DFT results

Ba3Au in P63/mcm
functional: DFT-r2SCAN
ΔH_f: -0.41 eV per atom

TlFeI3 in Pnma
functional: r²SCAN+rVV10
density: 6.42 g cm⁻³
decomposition energy ΔE_d (compound minus competing phases): 12 meV per atom
cohesive energy: 2.81 eV per atom

SrMgC₄ in R32, no. 155
functional: DFT-HSE06
calculated band gap E_g: 3.59 eV

NiMo₂O₇ in C2/c, no. 15
functional: DFT-r2SCAN
remark: the magnetic order is undecided
maximum magnetic moment on an individual atom: 1.63 μ_B
magnetization: 0.21 T
magnetic energy difference ΔE = E_other − E_FM (lowest-energy other order): -0.3 meV per magnetic atom

Cs₂SiF₆ (cesium fluorosilicate) in P-3m1, no. 164
functional: DFT-r2SCAN
density: 4.31 g cm⁻³
decomposition energy ΔE_d (compound minus competing phases): 15 meV per atom
cohesive energy: 4.65 eV per atom

Cu2WO4 in Fmm2
functional: r²SCAN with spin-orbit coupling
VBM spin splitting (r2SCAN): 21 meV
Rashba spin-orbit coupling strength at the top of the valence band in r2SCAN: 0.52 eV Å
single-axis spin fraction at the valence band edge in r²SCAN: 89 %
overall uniaxial spin fraction at the valence band maximum in r²SCAN: 89 %
r2SCAN spin splitting at the conduction band minimum: 221 meV

HoO(OH) (holmium oxyhydroxide) in Pmn2₁, no. 31
functional: PBEsol, of the electrons alone, at long wavelengths
refraction index: 1.977
double refraction: 0.052

CsLaCl3 in Pm-3m
functional: DFT-r2SCAN
mean atomic volume: 36.0 Å³/atom